Calculated properties

When a Pb-on-Ga substitution (Pb_Ga) (site 1 of 2) in Ga₂AlN₃ (gallium aluminum nitride) [P6₃mc, No. 186] (1 of 12 replaced) is calculated with PBE+D3(BJ) (remark: doubtful: it includes the strain energy of another functional's geometry), the substitution energy is 4.43 eV.
We ran DFT-PBE on a Ti-on-Ta substitution (Ti_Ta) in intermetallic HfTaV₄ [F4̄3m, No. 216] (1 of 4 replaced) and found that its substitution energy is 0.55 eV.
When Bi substituting for Ti in Ba2TiRuO6 [P4/mmm] (1 in 4) is calculated with DFT (r2SCAN) (remark: doubtful: it includes the strain energy of another functional's geometry), the substitution energy is 8.36 eV.
We ran DFT-PBEsol on a Ge-on-Ga substitution (Ge_Ga) (site 1 of 2) in GaAl₃N₄ (gallium aluminum nitride) [Cm, No. 8] (1 of 4 replaced) and found that its substitution energy is 2.79 eV.
When N substituting for Se in ZrSnS3Se [P3m1] (1 in 4) is calculated with MACE-MPA-0+D3(BJ) (machine-learned potential), the substitution energy is 2.40 eV.
We ran DFT-PBE on a Bi-on-Ta substitution (Bi_Ta) in TaNbN₂ (tantalum niobium nitride) [P6̄m2, No. 187] (1 of 9 replaced) (remark: doubtful: it includes the strain energy of another functional's geometry) and found that its substitution energy is 6.11 eV.
We ran RPBE on a Ru-on-Nb substitution (Ru_Nb) in TaNb₂N₃ (tantalum niobium nitride) [P6̄m2, No. 187] (1 of 8 replaced) (remark: doubtful: it includes the strain energy of another functional's geometry) and found that its substitution energy is 3.59 eV.
When Br substituting for Se (3-fold site) in Mo6TlSe8 [R-3] (1 in 16) is calculated with PET-OMAD-S (machine-learned potential), the substitution energy is -0.26 eV.
When an In-on-Sn substitution (In_Sn) (site 1 of 2) in MgZnSn₄O₁₀ (magnesium zinc tin oxide) [Amm2, No. 38] (1 of 12 replaced) is calculated with MACE-MPA-0 (machine-learned potential), the substitution energy is 0.76 eV.
When an As-on-S substitution (As_S) (site 1 of 3) in Mo₄S₃Te₅ [Pm, No. 6] (1 of 6 replaced) is calculated with DFT (LDA) (remark: doubtful: it includes the strain energy of another functional's geometry), the substitution energy is 1.87 eV.
We ran DFT-PBEsol on a Co-on-Si substitution (Co_Si) (next to 1 Ge and 3 Si) in GeSi₃ [Cmcm, No. 63] (1 of 24 replaced) and found that its substitution energy is 1.45 eV.
We ran DFT (r2SCAN) on a Ga-on-Si substitution (Ga_Si) (site 2 of 2) in WSiC₂ [P3m1, No. 156] (1 of 8 replaced) (remark: doubtful: it includes the strain energy of another functional's geometry) and found that its substitution energy is 1.37 eV.
We ran PET-OMat-S (machine-learned potential) on Si substituting for Al (site 2 of 4) in IrAl [P3m1] (under -3% of biaxial strain in the (0001) plane, 1 in 16) and found that its substitution energy is 0.50 eV.
We ran DFT-PBE on Mn substituting for W (site 1 of 2) in W3MoSi8 [P2/m] (1 in 6) (remark: doubtful: it includes the strain energy of another functional's geometry) and found that its substitution energy is 0.49 eV.
We ran PBE+D3(BJ) on a Zn-on-Ga substitution (Zn_Ga) (site 2 of 5) in Ga₅Al₂As₇ (gallium aluminum arsenide) [Cm, No. 8] (1 of 15 replaced) (remark: doubtful: it includes the strain energy of another functional's geometry) and found that its substitution energy is 0.79 eV.
When a vanadium-on-W substitution in 2H-WS₂ (1 of 8 replaced) is calculated with MACE-MPA-0 (machine-learned potential) (remark: doubtful: it includes the strain energy of another functional's geometry), the substitution energy is 0.24 eV.
When a Se-on-Sb substitution (Se_Sb) in AlGaSbAs [R3m, No. 160] (1 of 7 replaced) is calculated with PBEsol+D3(BJ) (remark: doubtful: it includes the strain energy of another functional's geometry), the substitution energy is -0.23 eV.
When a Hg-on-Ag substitution (Hg_Ag) (site 1 of 2) in Ag₃AsSe₄ [I4̄2m, No. 121] (1 of 12 replaced) is calculated with DFT-PBE (remark: doubtful: it includes the strain energy of another functional's geometry), the substitution energy is -0.11 eV.
When an As-on-S substitution (As_S) in galena (PbS) [Fm3̄m, No. 225] (1 of 16 replaced) is calculated with PET-OMat-S (machine-learned potential), the substitution energy is 1.50 eV.
We ran DFT-PBEsol on a Hf-on-W substitution (Hf_W) in WGeSi [I4mm, No. 107] (1 of 9 replaced) and found that its substitution energy is -0.50 eV.
When a La-on-Ca substitution (La_Ca) in intermetallic CaLi₂ [I4₁/amd, No. 141] (1 of 8 replaced) is calculated with MS2 (remark: doubtful: it includes the strain energy of another functional's geometry), the substitution energy is 0.58 eV.
When a W substitutional (W_Mo) in Mo (1 of 32 replaced) is calculated with DFT-PBEsol (remark: doubtful: it includes the strain energy of another functional's geometry), the substitution energy is 0.02 eV.
When a Sn-on-Ga substitution (Sn_Ga) (site 1 of 2) in zeta′-GaAg₂ (1 of 9 replaced) is calculated with DFT (LDA), the substitution energy is 0.49 eV.
We ran PET-OMat-S (machine-learned potential) on a Nb-on-Ti substitution (Nb_Ti) in a sheet of CdTiCl₆ (cadmium titanium chloride) (1 of 4 replaced) and found that its substitution energy is 1.49 eV.
When C substituting for N in ScAlN2 [R-3m] (1 in 14) is calculated with DFT-PBE (remark: doubtful: it includes the strain energy of another functional's geometry), the substitution energy is 3.88 eV.
We ran DFT (r2SCAN) on a Cd-on-Li substitution (Cd_Li) (next to 4 Bi and 4 Li) in cubic BiLi₃ (1 of 24 replaced) and found that its substitution energy is 1.68 eV.
We ran DFT-PBEsol on a Zn-on-In substitution (Zn_In) (site 3 of 3) in In₃GaAl₂N₆ (indium gallium aluminum nitride) [P3m1, No. 156] (1 of 9 replaced) and found that its substitution energy is 0.55 eV.
When Sb substituting for Pb in beta-PbO [Pbcm] (1 in 16) is calculated with DFT (LDA) (remark: doubtful: it includes the strain energy of another functional's geometry), the substitution energy is 0.51 eV.
When a P-on-S substitution (P_S) in ZrSSe [C2/m, No. 12] (1 of 12 replaced) is calculated with PET-MAD-S 1.6+D3(BJ) (machine-learned potential), the substitution energy is 2.44 eV.
We ran DFT (r2SCAN) on a Ge-on-As substitution (Ge_As) (site 2 of 5) in GaAl₄As₅ (gallium aluminum arsenide) [R3m, No. 160] (1 of 15 replaced) (remark: doubtful: it includes the strain energy of another functional's geometry) and found that its substitution energy is 2.18 eV.
When a Nb-on-W substitution (Nb_W) (site 2 of 2) in WMoN₂ (tungsten molybdenum nitride) [P3m1, No. 156] (1 of 8 replaced) is calculated with DFT-PBEsol, the substitution energy is -1.68 eV.
We ran DFT-PBE on a Ta-on-W substitution (Ta_W) in MoWO₆ (molybdenum tungsten oxide) [P4mm, No. 99] (1 of 4 replaced) (remark: doubtful: it includes the strain energy of another functional's geometry) and found that its substitution energy is -0.64 eV.